Simulation summary

HfO4Zr [No. 7], Ta-for-Hf substitution (TaHf), polar orthorhombic phase, Hf and Zr in alternate (001) planes, charge 0, spin 1/2, about C1 symmetry, nucleus: Zr with 7 O at 2.04 to 2.26 Å, 3.92 Å from the atom with the most spin / PBEsol on HSE06 geometries (remark: not checked against measurements) / quadrupole coupling eQVzz/h of ⁹¹Zr: 17.2 MHz
monoclinic ZrO2 [P21/c], Pb on Zr's site, charge +1, spin 1/2, about C1 symmetry, nucleus: Zr with 7 O at 2.08 to 2.23 Å, 2.08 Å from the atom with the most spin / HSE06 / quadrupole coupling eQVzz/h of ⁹¹Zr: -34.7 MHz / field-gradient asymmetry η: 0.72 / net spin on the atom (in its Voronoi cell): -0.020 electrons / net s spin on the atom (in its PAW sphere): -0.003 electrons / net p spin on the atom (in its PAW sphere): -0.001 electrons / net d spin on the atom (in its PAW sphere): -0.015 electrons